Sr2YGaTe5 (space group Cmc21), (100) surface, ending in Sr2YGaTe5 over Sr2YGaTe5; r²SCAN+rVV10; outward shift δz of outer Sr atoms with respect to mid-slab: -0.27 angstrom; outward shift δz of outer Y atoms with respect to mid-slab: -0.38 angstrom; outward shift δz of outer Ga atoms with respect to mid-slab: -0.48 angstrom
lithium oxide (3 3 1) surface (space group Fm-3m, no. 225), Li-terminated, with O beneath; r²SCAN; outward shift δz of outer Li atoms with respect to mid-slab: -0.02 angstrom
CeAg2Ge2 (space group I4/mmm), (103) surface, ending in Ag over Ge; r²SCAN; outward shift δz of outer Ag atoms with respect to mid-slab: -0.32 angstrom
LiZn(CO3)(OH) (space group Pmn2_1, no. 31), (0 1 0) surface plane, O-terminated, with Zn beneath; r²SCAN; outward shift δz of outer O atoms with respect to mid-slab: -0.01 angstrom
CsOH·3H2O (0 0 1) surface (space group P2_1/c, no. 14), CsH-terminated, with O beneath; r²SCAN+rVV10; outward shift δz of outer Cs atoms with respect to mid-slab: -0.46 angstrom; outward shift δz of outer H atoms with respect to mid-slab: 0.03 angstrom
In2AuEu (0 1 0) surface (space group Cmcm, no. 63), Eu-terminated, with 2 In beneath; r²SCAN; outward shift δz of outer Eu atoms with respect to mid-slab: -0.14 angstrom
Ag2ZrSe2O6F2 (0 2 1) surface (space group Cmce, no. 64), terminated by half a layer of Ag2Se4, with O beneath; r²SCAN; outward shift δz of outer Ag atoms with respect to mid-slab: -1.45 angstrom
Ba3In2P4O16 (1 0 0) surface (space group P2_1/c, no. 14), terminated by O (out of PO), with O, P (out of PO) and O beneath; r²SCAN; outward shift δz of outer O atoms with respect to mid-slab: -0.15 angstrom